Calculated properties

In2Al5As6Sb in R3m, -0.75% biaxial strain in the (0001) plane / MACE-MPA-0+D3(BJ) (machine-learned potential) / strain energy Es: 1.165 meV per atom / mean in-plane normal stress in the tension-positive convention: -1.010 GPa
GaAlB₂N₄ in R3m, (0001) biaxial strain, ε = -1% / DFT (PBEsol) / strain energy Es: 3.228 meV per atom / mean in-plane normal stress in the tension-positive convention: -5.782 GPa
lithium niobite (LiNbO₂), ε = +3% along [112̄0], all other strain components zero / PET-MAD-S 1.6+D3(BJ) (machine-learned potential) / strain energy Es: 9.422 meV per atom / axial stress under uniaxial loading (tensile positive): 10.41 GPa
hexagonal diamond Si in P63/mmc, +2% biaxial strain in the (11-20) plane, other dimensions held / SCAN / strain energy Es: 12.17 meV per atom / mean in-plane normal stress in the tension-positive convention: 4.689 GPa
Li₂Tl₂STe₃ in C2, (001) biaxial strain, ε = +1% / DFT (PBEsol) / strain energy Es: 0.716 meV per atom / mean in-plane normal stress in the tension-positive convention: 0.376 GPa
CdI2-type SiS₂, +3% biaxial strain in (0001), no Poisson relaxation / BEEF-vdW / strain energy Es: 22.12 meV per atom / mean in-plane normal stress in the tension-positive convention: 5.746 GPa
ZrSSe in P3m1, (0001) biaxial strain, ε = +2% / PET-MAD-S 1.6+D3(BJ) (machine-learned potential) / strain energy Es: 8.934 meV per atom / mean in-plane normal stress in the tension-positive convention: 2.881 GPa
BaSrAg₄Ge₂Si₂ in Amm2, (001) biaxial strain, ε = +1.5% / SevenNet-l3i5 (machine-learned potential) / strain energy Es: 1.657 meV per atom / mean in-plane normal stress in the tension-positive convention: 0.766 GPa